First-principles data

Formula & Symmetry & Method & Result & measured \\
\hline
RuSbP & Pmn2$_1$ & r2SCAN+rVV10 & density 7.91 g/cm³; cohesive energy 4.78 eV/atom & - \\
GaRbTe$_2$ & I4/mcm & r2SCAN+rVV10 & formation energy -0.8 eV per atom & - \\
IrNbAs & Pnma & PBE & density 12.57 g/cm³; energy above competing phases 220 meV/atom; cohesive energy 6.18 eV/atom; states at Fermi level 0.83 per eV per atom & - \\
RhH2 & R-3m & r2SCAN & volume 7 Å³ per atom & - \\
BiPb$_2$BrCl$_6$ & Immm & HSE06 & calculated least direct gap 3.11 eV & - \\
CsCl-type TlCl & - & r2SCAN & electron effective mass 0.26 electron masses & electron mass 0.56 m_e (polaron mass, low temperature, cyclotron resonance) \\
alpha-GaGeTe & - & r2SCAN+D4 & electron effective mass 0.19 electron masses & - \\
matlockite-type BaIF & - & r2SCAN+rVV10 & formation energy -3.2 eV per atom & - \\
In$_2$MgTe$_4$ & I$\bar{4}$ & r2SCAN+rVV10 with independent particles and r2SCAN+rVV10's gap & electronic permittivity by independent particles 8.16; spread of the onset of absorption between polarisations 0.05 eV & - \\
Ga$_2$Zn$_2$Na & I4/mmm & r2SCAN & formation energy -0.1 eV per atom & - \\
IrSiAs$_3$ & P2$_1$ & r2SCAN & density 7.99 g/cm³; energy above competing phases 111 meV/atom; cohesive energy 4.39 eV/atom & - \\
hexagonal GaS & - & vdW-DF-cx & density 3.91 g/cm³; energy above competing phases -85 meV/atom & density 3.86 g/cm³ (hexagonal (lamellar)) \\
ZrCs$_2$F$_6$ & P$\bar{3}$m1 & r2SCAN+rVV10 & density 4.60 g/cm³; energy above competing phases -58 meV/atom; cohesive energy 5.17 eV/atom & - \\
Sn2P2Se6 & P21/c & r2SCAN+rVV10 & formation energy -0.3 eV per atom & - \\
tetragonal Cr$_2$CuO$_4$ & I4$_1$/amd & HSE06 & magnetic moment 0.0 μB per atom & saturation moment per atom 0.071 μB (tetragonal spinel (c/a < 1), approximate) \\
MoBeB & I41md & PBEsol & rise of pressure for each kelvin at fixed volume and 300 K by PBEsol 4.98 MPa/K & - \\
RaGe$_2$Br$_6$ & P4/mmm & r2SCAN+rVV10 & calculated Kane energy of the transition across the least direct gap 6.06 eV; calculated height of the onset of absorption above the band gap 0.06 eV & - \\
K5Ti3O6F5 & P21/m & r2SCAN+rVV10 & static dielectric constant 12 & - \\
MoTl$_2$O$_4$ & Pna2$_1$ & r2SCAN+rVV10 & magnetic moment 0.0 μB per atom & - \\
CdLi$_2$GeSe$_4$ & Pmn2$_1$ & r2SCAN & volume 25 Å³ per atom & - \\
Sc$_2$MgS$_4$ & Imma & HSE06 & formation energy -2.0 eV per atom & - \\
Ta$_2$Se$_3$ & P2$_1$/m & r2SCAN & width of the hyperbolic range of photon energy 0.00 eV; chroma C* 1; lightness L* 67; redness a* -1; yellowness b* 0.00; least plasma energy over polarisations 1.41 eV & - \\
MgBi$_2$I$_2$ & R$\bar{3}$m & HSE06 with spin-orbit coupling & band gap by HSE06 with spin-orbit coupling 0.50 eV; topological band gap by HSE06 0.50 eV & - \\
VCuO$_2$F$_2$ & Cmcm & r2SCAN+rVV10 & magnetic moment 0.0 μB per atom & - \\